Computed values

The reaction O-Zr(C5H5)(NMe2)(OH)* + H2O → O-Zr(C5H5)(OH)2* + HNMe2 (co-reactant's ligand exchange; following O-H* + ZrCp(NMe2)3 → O-Zr(C5H5)(NMe2)2* + HNMe2 and then O-Zr(C5H5)(NMe2)2* + H2O → O-Zr(C5H5)(NMe2)(OH)* + HNMe2; the grafted Zr is bonded to one O of the surface) on α-cristobalite SiO2(101) surface with 4.9 single silanol groups/nm² (simulation cell of area 1.63 nm²) was studied in transition-state theory on HSE06-D3(BJ)//r²SCAN+rVV10 with a ωB97M-V cluster correction (remark: r2SCAN+rVV10 missed its lab check on barriers), where its log10(r/s⁻¹) per free site from the gas at 1 Torr and 400 °C equals 4.8, its log10 surface reaction rate constant (s⁻¹, from the adsorbed state, 100 °C) equals 9.0, its log10 surface reaction rate constant (s⁻¹, from the adsorbed state, 200 °C) equals 10.1, its log10 surface reaction rate constant (s⁻¹, from the adsorbed state, 300 °C) equals 10.8 and its log10 surface reaction rate constant (s⁻¹, from the adsorbed state, 400 °C) equals 11.3.